ωB97M-V//ωB97X-D3(BJ) predicts that the gas-phase conversion of Zn(C2H5)(NH2) to Zn(NH2)2 via protonolysis by NH3 with release of C2H6 has an Eckart-barrier tunneling enhancement factor at the highest saddle point at 100 °C of 10, an Eckart-barrier tunneling enhancement factor at the highest saddle point at 200 °C of 3.4, an Eckart-barrier tunneling enhancement factor at the highest saddle point at 300 °C of 2.2 and an Eckart-barrier tunneling enhancement factor at the highest saddle point at 400 °C of 1.7. PBEsol on HSE06 geometries predicts that Si on C's site (charge +2; 0.3 Å into the 4H-SiC from the interface; nearest its centre are Si at 0.0 Å, O at 1.6 Å and C at 1.7 Å) in a stack of SiO2 film on (11-20)-oriented 4H-SiC (remark: atoms' shifts narrowly missed their lab check; one small model of the interface; includes a wider rearrangement of the stack; atoms move off their sites) has an O 1s ΔBE due to the defect (initial state, single atom, r = 3.6 Å from the defect centre) of 0.44 eV and an initial-state ΔBE(Si 2p) due to the defect (avg. of 2 atoms, 3.6 Å from defect center) of 1.18 eV. ωB97M-V/C-PCM//B3LYP-D4 gives the aqueous cleavage of the Si-N bond of Si(NHSiH3)(OH)2-NHSiH3 (a cluster model of silicon nitride) by two HF (3 further explicit waters, etchant at 1 mol/L, its parts already together, associative path) (remark: this method missed its lab check) a G(reactant complex) − G(separated reactants) at 25 °C of 21.5 kJ/mol, a Gibbs free energy of the first transition state (Si-F bond formation) relative to the separated reactants at 25 °C of 43.8 kJ/mol, a Gibbs energy change from the separated reactants to the first intermediate (adduct) at 25 °C of 0.0 kJ/mol, a G_rel of intermediate 2 (adduct, 25 °C, reference: reactants at infinite separation) of -4.1 kJ/mol, a ΔG‡(TS2) with respect to the separated reactants for Si–N bond scission at 25 °C of -0.5 kJ/mol and a ΔG(separated reactants → product complex) at 25 °C of -38.9 kJ/mol. r2SCAN predicts that Si-doped MgZnO2 (Pmc2₁), 12.5% Si_Mg, 2.6×10²¹ cm⁻³ (ordered alloy, periodic array of neutral dopants, at the undoped r2SCAN lattice, site symmetry m) (remark: not checked against measurements) has a mean radius R1 of the first coordination shell of Si of 1.662 Å, a minimum nearest-neighbor bond length d_min of Si of 1.661 Å, a longest bond distance from Si to its first coordination shell of 1.663 Å, a shift of Si away from its nominal lattice site of 0.03 Å and an average first-shell distance around the replaced atom in the undoped lattice of 1.964 Å. r2SCAN+rVV10//rev-vdW-DF2 predicts that the reaction CNH* → CN* + H* on Pt(111) (remark: the same calculation in rev-vdW-DF2 missed its lab check) has an Ea from the adsorbed reactant of 1.02 eV. PBEsol (partly with r2SCAN force constants) + T-matrix and Boltzmann transport gives Zr on Al's site in AlSb (F-43m) (charge +1, no free-carrier scattering, 1e20 defects/cm³) (remark: the same calculation in r2SCAN missed its lab check on dopants that give free carriers) a lattice thermal conductivity at 300 K with defect scattering from the mass difference only of 30.5 W/m·K. r2SCAN gives Sb_Y in cubic Y2O3 (Ia-3) (6-coordinate Y site, mean Y–O bond length 2.28 Å, spin-only moments 1 μB (charge -1) and 0 μB (charge -2)) (remark: one charge is never the lowest (negative U); such values missed their lab check) an energy released on relaxing charge state -1 from the equilibrium geometry of charge state -2 to its own of 1.01 eV, a Huang-Rhys parameter for charge state -1, from the relaxed geometry of charge state -2 of 34, an accepting-mode phonon energy ħΩ for charge state -1, along the -1/-2 configuration coordinate of 24 meV, an energy released on relaxing charge state -2 from the equilibrium geometry of charge state -1 to its own of 1.12 eV, a Huang-Rhys parameter for charge state -2, from the relaxed geometry of charge state -1 of 35 and an accepting-mode phonon energy ħΩ for charge state -2, along the -1/-2 configuration coordinate of 26 meV. r2SCAN+rVV10 gives the band of the skeletal bend at CH bonded to two C and Ru (mixed with the skeletal bend at Ru bonded to five C and three Ru; bend of CH bonded to two C and Ru; the highest in wavenumber of 3 such; 2 modes per cell) at the reacting site after the step RuCp2 → Ru(C5H5)* + C5H5* on bare Ru(0001) (1.0 nm² cell) (remark: not checked against measurements; the product may have lower forms) an IR band intensity per simulation cell (electric field along the surface normal) of 0.1 km/mol.